rhombohedral CaIrO3 (calcium iridate) (R-3) / r2SCAN / Ir-site V_zz -8.62 ×10²¹ V/m² / iridium electric field gradient (EFG) asymmetry parameter 0.00
HgSnI2 (R3m) / r2SCAN+rVV10 / Hg-site V_zz -1.99 ×10²¹ V/m² / mercury electric field gradient (EFG) asymmetry parameter 0.00 / unsigned quadrupole coupling constant (QCC) of Hg 18.6 MHz / position of the highest-frequency peak in the mercury NQR spectrum 9.32 MHz
trigonal Cs2PtHg (P-3m1) / r2SCAN / Pt-site V_zz -26.6 ×10²¹ V/m² / platinum electric field gradient (EFG) asymmetry parameter 0.00
YbPt2B (P6222) / r2SCAN / Pt-site V_zz 23.1 ×10²¹ V/m² / platinum electric field gradient (EFG) asymmetry parameter 0.30
monoclinic Pd4AuBi (C2/m) / r2SCAN / Au-site V_zz 15.4 ×10²¹ V/m² / gold electric field gradient (EFG) asymmetry parameter 0.12 / unsigned quadrupole coupling constant (QCC) of Au 203 MHz / position of the highest-frequency peak in the gold NQR spectrum 102 MHz
orthorhombic Y6IrZn5 (Cmmm) / r2SCAN / Ir-site V_zz 4.04 ×10²¹ V/m² / iridium electric field gradient (EFG) asymmetry parameter 0.53 / unsigned quadrupole coupling constant (QCC) of Ir 79.6 MHz / position of the highest-frequency peak in the iridium NQR spectrum 41.7 MHz
tetragonal PtIn5 (I4/mcm) / r2SCAN / Pt-site V_zz 2.97 ×10²¹ V/m² / platinum electric field gradient (EFG) asymmetry parameter 0.00
tetragonal Ti2CrIr (P4/mmm) / r2SCAN / Ir-site V_zz -15.8 ×10²¹ V/m² / iridium electric field gradient (EFG) asymmetry parameter 0.00 / unsigned quadrupole coupling constant (QCC) of Ir 312 MHz / position of the highest-frequency peak in the iridium NQR spectrum 156 MHz
CsHg2AuBr8 (P-1) / r2SCAN+rVV10 / Hg-site V_zz -45.2 ×10²¹ V/m² / mercury electric field gradient (EFG) asymmetry parameter 0.05
AuSc6Se5 (C2/m) / r2SCAN / Au-site V_zz 2.85 ×10²¹ V/m² / gold electric field gradient (EFG) asymmetry parameter 0.84 / unsigned quadrupole coupling constant (QCC) of Au 37.8 MHz / position of the highest-frequency peak in the gold NQR spectrum 21.0 MHz
Mg3TaIr4 (P4/mmm) / r2SCAN / Ir-site V_zz -3.03 ×10²¹ V/m² / iridium electric field gradient (EFG) asymmetry parameter 0.45
trigonal HgInNpI6 (P312) / r2SCAN+U / Hg-site V_zz -1.86 ×10²¹ V/m² / mercury electric field gradient (EFG) asymmetry parameter 0.08 / unsigned quadrupole coupling constant (QCC) of Hg 17.4 MHz / position of the highest-frequency peak in the mercury NQR spectrum 8.73 MHz
tetragonal Nb5VIr2 (P-4m2) / r2SCAN / Ir-site V_zz -2.25 ×10²¹ V/m² / iridium electric field gradient (EFG) asymmetry parameter 0.98
tetragonal NiRuIr2 (P4/mmm) / r2SCAN / Ir-site V_zz 6.71 ×10²¹ V/m² / iridium electric field gradient (EFG) asymmetry parameter 0.00 / unsigned quadrupole coupling constant (QCC) of Ir 132 MHz / position of the highest-frequency peak in the iridium NQR spectrum 66.2 MHz
tetragonal Ba2LaAu (P4mm) / r2SCAN / La-site V_zz 5.21 ×10²¹ V/m² / unsigned quadrupole coupling constant (QCC) of La 25.9 MHz / position of the highest-frequency peak in the lanthanum NQR spectrum 5.56 MHz / Au-site V_zz -7.63 ×10²¹ V/m² / gold electric field gradient (EFG) asymmetry parameter 0.00
Cs5Au2OI (Immm) / r2SCAN+rVV10 / Au-site V_zz 1.72 ×10²¹ V/m² / gold electric field gradient (EFG) asymmetry parameter 0.17 / unsigned quadrupole coupling constant (QCC) of Au 22.8 MHz / position of the highest-frequency peak in the gold NQR spectrum 11.4 MHz
trigonal NiAuBi2 (P-3m1) / r2SCAN / Au-site V_zz -18.5 ×10²¹ V/m² / gold electric field gradient (EFG) asymmetry parameter 0.00
orthorhombic Pt2In2Ga (Immm) / r2SCAN / Pt-site V_zz -16.5 ×10²¹ V/m² / platinum electric field gradient (EFG) asymmetry parameter 0.03
orthorhombic Ti11Au4Zn9 (Cmmm) / r2SCAN / Au-site V_zz -16.5 ×10²¹ V/m² / gold electric field gradient (EFG) asymmetry parameter 0.11 / unsigned quadrupole coupling constant (QCC) of Au 218 MHz / position of the highest-frequency peak in the gold NQR spectrum 109 MHz
hexagonal FeOs2Be3 (P6_3/mmc) / r2SCAN / Os-site V_zz 6.80 ×10²¹ V/m² / osmium electric field gradient (EFG) asymmetry parameter 0.00 / unsigned quadrupole coupling constant (QCC) of Os 141 MHz / position of the highest-frequency peak in the osmium NQR spectrum 70.7 MHz
monoclinic MnAu2Zn2 (C2/m) / r2SCAN / Au-site V_zz 7.07 ×10²¹ V/m² / gold electric field gradient (EFG) asymmetry parameter 0.74
tetragonal TiPdPtGa (I-4m2) / r2SCAN / Pt-site V_zz -4.27 ×10²¹ V/m² / platinum electric field gradient (EFG) asymmetry parameter 0.00
tetragonal Sc2PtAl8 (P4/mmm) / r2SCAN / Pt-site V_zz 10.7 ×10²¹ V/m² / platinum electric field gradient (EFG) asymmetry parameter 0.00
orthorhombic Sr2PdPtZn (Imm2) / r2SCAN / Pt-site V_zz -27.4 ×10²¹ V/m² / platinum electric field gradient (EFG) asymmetry parameter 0.99
tetragonal Ca5AuZn2 (I4/mcm) / r2SCAN / Au-site V_zz -12.0 ×10²¹ V/m² / gold electric field gradient (EFG) asymmetry parameter 0.00 / unsigned quadrupole coupling constant (QCC) of Au 158 MHz / position of the highest-frequency peak in the gold NQR spectrum 79.2 MHz
monoclinic Ti8IrSi2 (C2/m) / r2SCAN / Ir-site V_zz 15.2 ×10²¹ V/m² / iridium electric field gradient (EFG) asymmetry parameter 0.77 / unsigned quadrupole coupling constant (QCC) of Ir 301 MHz / position of the highest-frequency peak in the iridium NQR spectrum 165 MHz
tetragonal NpIr2B2C (I4/mmm) / r2SCAN / Ir-site V_zz 41.8 ×10²¹ V/m² / iridium electric field gradient (EFG) asymmetry parameter 0.01 / unsigned quadrupole coupling constant (QCC) of Ir 824 MHz / position of the highest-frequency peak in the iridium NQR spectrum 412 MHz / B-site V_zz -1.16 ×10²¹ V/m²
GaMo3Te3 (P63/m) / r2SCAN+rVV10 / Ga-site V_zz -0.78 ×10²¹ V/m² / unsigned quadrupole coupling constant (QCC) of Ga 3.23 MHz / position of the highest-frequency peak in the gallium NQR spectrum 1.61 MHz
VCr2Ga (P42/mmc) / r2SCAN / V-site V_zz 1.32 ×10²¹ V/m² / vanadium electric field gradient (EFG) asymmetry parameter 0.78 / unsigned quadrupole coupling constant (QCC) of V 1.66 MHz / position of the highest-frequency peak in the vanadium NQR spectrum 0.333 MHz / Cr-site V_zz -1.35 ×10²¹ V/m² / chromium electric field gradient (EFG) asymmetry parameter 0.59
orthorhombic K4Au2SbP (Amm2) / r2SCAN+rVV10 / Au-site V_zz -52.6 ×10²¹ V/m² / gold electric field gradient (EFG) asymmetry parameter 0.07 / unsigned quadrupole coupling constant (QCC) of Au 696 MHz / position of the highest-frequency peak in the gold NQR spectrum 348 MHz
La4AuGa3 (Pmm2) / r2SCAN / Au-site V_zz 19.9 ×10²¹ V/m² / gold electric field gradient (EFG) asymmetry parameter 0.46 / unsigned quadrupole coupling constant (QCC) of Au 264 MHz / position of the highest-frequency peak in the gold NQR spectrum 136 MHz
BaAgAu2Si (P4/mmm) / r2SCAN / Au-site V_zz -32.9 ×10²¹ V/m² / gold electric field gradient (EFG) asymmetry parameter 0.18 / unsigned quadrupole coupling constant (QCC) of Au 435 MHz / position of the highest-frequency peak in the gold NQR spectrum 219 MHz